DFT results

ZrSi$_2$(010) [Cmcm]/BaF$_2$(111) [Fm-3m]
functional: r²SCAN+rVV10
minimum interfacial distance: 2.13 Å
interface dipole potential step ΔV: 2.17 eV

Cu(110) [Fm-3m]/SrBiO$_3$(10-1) [P2$_1$/c]
functional: r²SCAN+rVV10
minimum interfacial distance: 1.88 Å
interface dipole potential step ΔV: 0.778 eV

P-4m2 HgCdTe2(001) [zincblende (100)] on P6222 CrSi2(10-10)
functional: r²SCAN+rVV10
minimum interfacial distance: 2.66 Å

Ti(10-10) [P6$_3$/mmc]/Y$_3$TaO$_7$(110) [C222$_1$]
functional: r²SCAN+rVV10
minimum interfacial distance: 1.93 Å
interface dipole potential step ΔV: 0.633 eV

ZrTe$_2$(0001) [P-3m1]/CaF$_2$(111) [Fm-3m], lattice match 2
functional: r²SCAN+rVV10
minimum interfacial distance: 3.16 Å
interface dipole potential step ΔV: 0.145 eV

Fm-3m VN(100) on Pmc21 ScAlN2(100) [wurtzite (11-20)]
functional: r²SCAN+rVV10
minimum interfacial distance: 1.81 Å
interface dipole potential step ΔV: -0.713 eV

Fm-3m Au(111) on I4/mmm Sr4As2O(001)
functional: r²SCAN+rVV10
minimum interfacial distance: 2.58 Å
interface dipole potential step ΔV: 2.53 eV

P6/mmm LaZn5(10-10) on P-31m BaSb2O6(10-12)
functional: r²SCAN+rVV10
minimum interfacial distance: 2.02 Å
interface dipole potential step ΔV: -0.809 eV

Pt$_6$Si$_5$(001) [P2$_1$/m]/CdS(110) [F-43m]
functional: r²SCAN+rVV10
minimum interfacial distance: 2.15 Å
interface dipole potential step ΔV: 0.151 eV

Au(111) [Fm-3m]/La$_3$TaO$_7$(110) [Cmcm]
functional: r²SCAN+rVV10
minimum interfacial distance: 2.22 Å
interface dipole potential step ΔV: 1.42 eV

K(110) [Im-3m]/ZrSiO$_4$(100) [I4$_1$/amd]
functional: r²SCAN+rVV10
minimum interfacial distance: 2.66 Å
interface dipole potential step ΔV: -1.11 eV

C(0001) [P6$_3$/mmc]/Ge(100) [Fd-3m]
functional: r²SCAN+rVV10
minimum interfacial distance: 3.37 Å
interface dipole potential step ΔV: -0.194 eV

C(111) [Fd-3m]/TeO$_3$(10-11) [R-3c], lattice match 3
functional: r²SCAN+rVV10
minimum interfacial distance: 1.37 Å

Cmcm VB(010) on Fm-3m Ni(111)
functional: r²SCAN+rVV10
minimum interfacial distance: 2.32 Å

Ir(100) [Fm-3m]/Cu$_2$ZnGeTe$_4$(001) [I-4]
functional: r²SCAN+rVV10
minimum interfacial distance: 2.43 Å
interface dipole potential step ΔV: 0.483 eV

ScGe$_2$(010) [Cmcm]/Sr$_3$Ti$_2$O$_7$(001) [I4/mmm]
functional: r²SCAN+rVV10
minimum interfacial distance: 2.02 Å
interface dipole potential step ΔV: 1.58 eV